{"formula": "ordered CuCl0.75Br0.25", "sg": "P3m1, No. 156", "case": "+2.4% uniaxial strain along [1-100]", "xc": "PET-MAD-S 1.6 (machine-learned potential)", "volume [Å³ per atom]": 20.0}